Computed values

Calculations on CuMnBr5 (C2/c) with r2SCAN+U+rVV10 yield a spontaneous magnetization of 0.19 T and a spin polarization at E_F of 100 %. With r2SCAN+U, we obtain for CuO7P2Pd (C2/c) a spontaneous magnetization of 0.087 T. With DFT (r2SCAN), we obtain for LaNbNi10 (Pmmm) a spontaneous magnetization of 0.22 T and a spin polarization at E_F of -46 %. Calculations on Rb2LaHgF8 (P-1) with DFT (r2SCAN) yield a spontaneous magnetization of 0.054 T. Calculations on Cl6NaO2W2 (Imm2) with r2SCAN+U+rVV10 yield a spontaneous magnetization of 0.004 T and a spin polarization at E_F of 44 %. Calculations on Cu3F12Rb4Tl (Im-3m) with r2SCAN+U yield a spontaneous magnetization of 0.077 T. Calculations on Ba2CaMnN4 (Pbca) with DFT (r2SCAN) yield a spontaneous magnetization of 0.083 T and a spin polarization at E_F of 100 %. Calculations on tantalum diselenide (TaSe2) (P-6m2) with r2SCAN+rVV10 yield a spontaneous magnetization of 0.14 T and a spin polarization at E_F of -38 %.